DFT results

r²SCAN predicts that ordered Hf0.5Zr0.5N in P4/mmm, no. 123 has a magnetic moment per atom of 0.0 μB/atom.

r²SCAN gives NiVTe2 in P-3m1 a magnetic moment per atom of 0.0 μB/atom.

r²SCAN predicts that ScAlCO in R-3m has a magnetic moment per atom of 0.0 μB/atom.

r²SCAN gives Mg3WO6 in P21/c a magnetic moment per atom of 0.0 μB/atom.

r²SCAN gives ZrSc4O in C2/c, no. 15 (remark: the magnetic order is undecided) a magnetic moment per atom of 0.0 μB/atom.

r2SCAN+rVV10 gives BiIn4As3 in P-43m, no. 215 a magnetic moment per atom of 0.0 μB/atom.

r²SCAN predicts that ordered Ge0.125Si0.875 in P-43m, no. 215 has a magnetic moment per atom of 0.0 μB/atom.

r²SCAN gives TaAlO4 in C2/m, no. 12 a magnetic moment per atom of 0.0 μB/atom.

r²SCAN gives TaThN3 in Pnma, no. 62 a magnetic moment per atom of 0.0 μB/atom.

r2SCAN+rVV10 predicts that GaAlP2 in P-4m2 has a magnetic moment per atom of 0.0 μB/atom.

r²SCAN gives Cd3Rh2Y3 in P-62m, no. 189 a magnetic moment per atom of 0.0 μB/atom.

r²SCAN gives Hf7Sr2O16 in R-3, no. 148 a magnetic moment per atom of 0.0 μB/atom.

r²SCAN gives epsilon-Hf3N2 a magnetic moment per atom of 0.0 μB/atom.

r²SCAN predicts that monoclinic RbTaO3 in C2/m has a magnetic moment per atom of 0.0 μB/atom.

r²SCAN predicts that Si2C2H3Cl5 in P-1 has a magnetic moment per atom of 0.0 μB/atom.

r2SCAN+rVV10 predicts that SnCu3Te4 in I-42m, no. 121 has a magnetic moment per atom of 0.0 μB/atom.

r²SCAN predicts that Al2Sc4O in I4/mmm, no. 139 has a magnetic moment per atom of 0.0 μB/atom.

r²SCAN predicts that Ga6Sr5O14 in P21/c, no. 14 has a magnetic moment per atom of 0.0 μB/atom.

r²SCAN gives chalcopyrite BeSiAs2 a magnetic moment per atom of 0.0 μB/atom.

r²SCAN predicts that ordered In0.5Al0.5N in Pna21, no. 33 has a magnetic moment per atom of 0.0 μB/atom.

r²SCAN predicts that BaTi4O9 in Pmmn has a magnetic moment per atom of 0.0 μB/atom.

r²SCAN gives AlPtLi2 in F-43m, no. 216 a magnetic moment per atom of 0.0 μB/atom.

r²SCAN predicts that Mn6UGe6 in Immm, no. 71 (remark: the magnetic order is undecided) has a magnetic moment per atom of 0.9 μB/atom.

r2SCAN+rVV10 gives CsSO3F in P21/c a magnetic moment per atom of 0.0 μB/atom.